Calculated properties

orthorhombic HfTi4Al [No. 65] by r²SCAN → number of interstitial electrons per formula unit 0.24
rhombohedral La2CoNi3 [No. 166] by r²SCAN (remark: The state that began with all its spins parallel has moments of quite other sizes, and lies 32 meV per spin above this order in r2SCAN, which is far more than in the model. So its spins don't follow the model, and none of these values can be relied on) → critical temperature for antiferromagnetic order 46 K, mean-field estimate of the ordering temperature 77 K, Curie–Weiss temperature -3.7 K, bandwidth of the spin-wave dispersion 201 meV, maximum spin-wave velocity 65 km/s, slowest magnon speed 30 km/s
SrPtCu [Imma] by r²SCAN → Vzz(Pt) -31.4 ×10²¹ V/m², Pt-site field-gradient asymmetry parameter 0.35
α-FeP4 [No. 14], germanium atom occupying a phosphorus lattice site (Ge_{P}), site 4e at 0.07 0.72 0.86 by HSE (remark: further charges may be stable) → E(0/-) - E_VBM 0.78 eV, E_CBM - E(0/-) 1.26 eV
monoclinic K3Sc2NpSe6 [No. 12] by r2SCAN+rVV10 → E_VBM − E_VBM(opposite spin) 1.22 eV, width of the fully spin-polarized energy window above the CBM 0.14 eV
Ni5Ir [P4/mmm] by r2SCAN + SOC → Ir orbital magnetic moment (spin quantization axis along c) 0.077 μB, m_orb(Ir) for M ∥ a 0.074 μB
monoclinic Sr2ZrIrO6 [No. 14] by r²SCAN → abs(m_spin) on Ir (SOC) 0.12 μB, net spin moment with SOC 0.04 μB per formula unit
monoclinic Li2TiV2S6 [No. 12] by r2SCAN + SOC → Ti orbital moment for magnetization along [−0.47 0 1] -0.002 μB, V orbital moment for magnetization along [−0.47 0 1] -0.026 μB
tetragonal Ir2HfGa [No. 123] by r²SCAN → absolute value of the nuclear quadrupole coupling constant of hafnium 1191 MHz, Hf NQR frequency ν_NQR (highest line) 255 MHz
orthorhombic CrRu2Ir5 [No. 42] by r²SCAN → Ru NQR frequency ν_NQR (highest line) 2.78 MHz
monoclinic Zr2Mn2Si2C [No. 12] by r2SCAN + SOC → Zr orbital moment for magnetization along [1 0 0.84] -0.002 μB, Mn orbital moment for magnetization along [1 0 0.84] 0.024 μB, Zr orbital moment for magnetization along [0.04 0 1] -0.002 μB, Mn orbital moment for magnetization along [0.04 0 1] 0.012 μB
rhombohedral CdGa4As4Se [No. 160], fluorine atom occupying a selenium lattice site (F_{Se}) by HSE → E(+/-) - E_VBM 0.83 eV, E_CBM - E(+/-) 0.28 eV